Simulation summary

r2SCAN+rVV10 run on tetragonal Ga2SbP (101) surface [I-42d, no. 122] finished: γ_surf = 1.0 J/m^2
r2SCAN run on A15 V3Sb [Pm-3n, no. 223] finished: shear modulus of elasticity = 86 GPa, elastic modulus (E) = 225 GPa
r2SCAN+rVV10 run on tetragonal CdZn4Se5 [I-4m2, no. 119] finished: volume per atom = 24 Å3/atom
r2SCAN run on rhombohedral ScNbPd2Sn2 (0001) surface [R3m, no. 160] (remark: may be polar) finished: γ_surf = 1.5 J/m^2
r2SCAN run on monoclinic BiWSbO6 [C2, no. 5] finished: r2SCAN Boltzmann-transport lattice thermal conductivity κl along the best-conducting direction at 300 K = 3.71 W/mK
r2SCAN run on BaIn2Al2 [I4/mmm], (103) surface finished: γ_surf = 0.7 J/m^2
r2SCAN+U run on tetragonal NiTiWO6 [P4_2nm, no. 102] finished: volume per atom = 11 Å3/atom
Boltzmann equation in the hybrid HSE06, with In's mass set to 300 run on trigonal ZrTiInN [P-3m1, no. 164], temperature: 300, mass of: In, mass: 300.0 (remark: without scattering by electrons; metallic, and in good metals electrons carry most of the heat; the lattice part leaves out scattering by electrons, so may be too high) finished: ⟨κl⟩ (300 K, BTE, HSE06, one element assigned a different mass) = 14.32 W/mK, largest principal value of the HSE06 BTE lattice thermal conductivity tensor at 300 K after mass substitution on one element = 17.35 W/mK, smallest eigenvalue of κ_lat (HSE06, phonon BTE, T = 300 K, one element's mass altered) = 8.26 W/mK, lattice thermal conductivity anisotropy ratio κ_max/κ_min at 300 K (BTE, HSE06, one element's mass changed) = 2.10, HSE06-BTE mean phonon thermal conductivity κph at 300 K with no isotope disorder and the mass of one element substituted = 15.36 W/mK, κ_lat(300 K) along the a axis from the BTE with HSE06 force constants and mass substitution on one element = 17.35 W/mK
mBJ run on hexagonal Al4SiC4 finished: computed minimum direct gap minus fundamental gap with the modified Becke–Johnson potential = 0.65 eV
r2SCAN run on Mg8Ru [I4/mmm] finished: heat of formation = 0.0 eV atom⁻¹
r2SCAN run on LaTeCl [P4/nmm] finished: shear modulus of elasticity = 29 GPa, elastic modulus (E) = 75 GPa
phonons at Γ and the response to a field (r2SCAN+rVV10) run on trigonal MgHgSeS [P3m1, no. 156] finished: DC dielectric constant specified in the AMSET settings = 12.0, effective polar optical phonon energy = 22 meV